{"formula": "Sc2Pd3ZnSi4", "sg": "P-4m2", "xc": "HISS", "theoretical electronic band gap [eV]": 0.00}